DFT results

Crystal & Space group & Theory & Remark & Effective mass of electrons [m₀] \\
\hline
Pb$_{5}$SnSe$_{3}$Te$_{3}$ & P3m1 & DFT-PBEsol & doubtful: the gap is so narrow that the bands may be inverted & 0.10 \\
Hf$_{3}$S$_{4}$Se$_{2}$ & Cm & TASK & doubtful & 0.62 \\
ScInAl$_{2}$N$_{4}$ & C2/m & LAK & - & 0.63 \\
AcScWO$_{6}$ & P312 & mTASK & doubtful & 3.36 \\